compound & system & theory & remark & infrared intensity (per cell, field normal to the surface) [km/mol] \\
\hline
hydroxylated α-cristobalite SiO$_2$(101) (single silanols, 4.9 OH/nm²) & band of the O-H stretch of weakly hydrogen-bonded OH bonded to Hf and Si (one mode per cell) at the reacting site after the step O-HfCl3* + tBuOH → O-HfCl2(OtBu)* + HCl (earlier: HfCl4 binds at O-H and loses Cl as HCl), 1.6 nm² cell & rev-vdW-DF2 & not checked against measurements; the product may have lower forms & 0.8 \\